Computed values

| Crystal | Space group | Case | Theory | Result |
|---|---|---|---|---|
| SrLa2Sc2O7 | I4/mmm | - | hybrid DFT (HSE06) | cell volume per atom 14.1 A^3/atom |
| Nb$_3$B$_2$ | P4/mbm | (201) face | the study of adsorption in BEEF-vdW (on RPBE's structures) | BEEF-vdW error estimate for E$_{ads}$(H) 0.05 eV |
| Nb$_{12}$CoBi$_3$O$_{36}$ | P1 | - | DFT (r2SCAN) | cell volume per atom 13.3 A^3/atom |
| Ru$_7$B$_3$ | P6$_3$mc | (10$\bar{1}$0) face | DFT-PBEsol | E$_{surf}$ 2.88 J/m2 |
| Cr4ZnGaC2 | P-6m2 | neutral Ga vacancy | DFT (r2SCAN) | net magnetic moment of the vacancy supercell relative to the pristine supercell -2.56 μ_B |
| Al$_4$Mg$_8$Ba | I4/mmm | - | revTPSS | ΔE$_f$ -0.08 eV/atom |
| Sn$_2$Pd$_3$Sb | Cmcm | (010) face | RPBE | WF 4.19 eV |
| Sn$_2$Fe$_3$Ni$_3$Li$_4$O$_{16}$ | Cm | - | r2SCAN+U | shear modulus G 71 GPa; Young's modulus E 184 GPa |
| V$_7$RuCa$_{12}$O$_{32}$ | P1 | - | PBE0 | calculated minimum vertical gap between the valence and conduction bands 3.05 eV; mass density 3.52 g/cm³; decomposition energy ΔE$_d$ (compound minus competing phases) 22 meV atom⁻¹ |
| Ni16Sn15WO48 | R3 | - | r2SCAN+U | calculated band-gap energy 1.13 eV |
| Zr$_5$Ge$_4$ | Pnma | - | DFT (r2SCAN) | calculated band-gap energy 0.00 eV |
| TlSn2Br5 | I4/mcm | (101) surface | the study of adsorption in HSE06+D4 (starting from r2SCAN+rVV10's structures) | CO adsorption energy (HSE06+D4) -0.24 eV |